Calculated properties

| Compound | Symmetry | Case | Functional | Density of states within about 0.4 eV of the Fermi level [states/eV per atom] | Energy relative to the unstrained cell [meV/atom] | Uniaxial stress, positive in tension [GPa] |
|---|---|---|---|---|---|---|
| CoZrGe | No. 62 | -2% uniaxial strain along [010] | DFT (PBEsol) | 0.719 | 3.447 | -3.664 |